Simulation summary

Compound & Symmetry & System & Method & Remark & Result \\
\hline
Ti$_{2}$InN & R$\bar{3}$m & Sn-for-In substitution, 1 in every 7 substituted & r2SCAN meta-GGA & - & energy of substitution 0.2 eV \\
HfSn$_{4}$Se$_{10}$ & C2/m & Sb-for-Se substitution (site 4 of 5), 1 in every 20 substituted & rVV10 & doubtful: it relaxed to a cell whose proportions differ from the given one's by over 8% & energy of substitution 0.9 eV \\
Hf2Pt2AlSb & Fdd2 & Y substituting for Hf, 1 in 8 & LAK & - & calculated largest energy gap near the Fermi level 1.200 eV; calculated HOMO-LUMO gap 0.000 eV \\
Mg$_{2}$AgGaSe$_{4}$ & I$\bar{4}$2m & - & DFT (PBEsol) & - & elastic tensor component C$_{33}$ 62.53 GPa; elastic tensor component C$_{44}$ 21.83 GPa; Poisson's ratio ν$_{H}$ in the Hill approximation 0.361; polycrystalline P-wave velocity 4.085 km/s; v$_{t}$ (polycrystal) 1.904 km/s; Debye temperature Θ$_{D}$ from the average sound velocity 217.7 K \\